DFT results

Compound; Space group; Functional; Remark; Enthalpy of formation [eV/atom]
YAuIn5; P4/mmm; PET-OMAD-S (machine-learned potential); -; -0.33
WAl₂; No. 63; LAK; -; -0.14
Pd3TeSe5; P3m1; r2SCAN; doubtful: it includes the strain energy of another functional's geometry; -0.30
BaAg₂SnTe₄; No. 23; PBEsol+D3(BJ); doubtful: it includes the strain energy of another functional's geometry; -0.39
Hf₂SnSb₃; No. 115; r2SCAN; -; -0.41
In4GaAsSb4; R3m; HSE06; doubtful: it includes the strain energy of another functional's geometry; -0.23
Cd₃Sb₂S₄Te₂; No. 166; PET-MAD-S 1.6 (machine-learned potential); doubtful: it includes the strain energy of another functional's geometry; -0.48
Mg2GeSe4; I-42m; r²SCAN+SOC; -; -0.95